Simulation summary

CdHgSSe(112̄0) in P3m1, film 4.2 angstroms in thickness
functional: DFT-PBEsol
ionization potential: 5.77 eV